First-principles data

amorphous In-Ga oxide (In:Ga = 2:1), In atom (bonded to 6 O; 2.98 Å from the defect) at interstitial H (charge +1; as a hydroxyl; nearest metals In at 2.4 Å, In at 2.4 Å, In at 2.7 Å, Ga at 2.7 Å and Ga at 2.9 Å); HSE06 on r²SCAN geometries (remark: such values missed their lab check, which had only other elements; a learned potential made the glass); C_Q(¹¹⁵In): 130 MHz
β-Si3N4(10-10) with a mixed termination of 4.5 NH2 nm⁻² and 4.5 NH nm⁻², etch step (*N)3Si(NH2) + HCl(g) → (*N)2SiCl(NH2) + *NH (HCl breaking the Si-N back bond), periodic slab with a lateral area of 1.32 nm²; HSE06-D3(BJ)//r²SCAN+rVV10 (remark: not checked against measurements; a proton is already shared or passed in the adsorbed state); adsorption energy of the pre-reaction complex (negative if exothermic): -1.57 eV
amorphous InGaZnO4 cooled from the melt at 3 K/ps, O atom (neighbours Ga at 1.85 Å (which has 4 O), In at 2.02 Å (5 O), In at 2.13 Å (5 O)), quenched structure 8, no defects, broadening of 1 eV, energy axis shifted so the ZnO peak matches experiment; r²SCAN with a full core hole (remark: such values missed their lab check; a learned potential made the glass); X-ray absorption onset E_onset at the O K edge (0.25 Mb criterion): 531.83 eV; spectral centroid Ec of the oxygen K-edge absorption in the range 528 to 548 eV: 538.62 eV; O K-edge XAS peak position (1st of 2 peaks): 533.6 eV; O K-edge NEXAFS peak energy (2nd peak out of 2): 538.4 eV
GaAs, O_As-Mg_Ga associate, charge 0, Cs symmetry, local vibrational mode: the highest of 4, shared by the defect's Mg and O; RPBE at r²SCAN's lattice; harmonic wavenumber for a supercell of 64 lattice sites with single-k-point sampling: 482 cm-1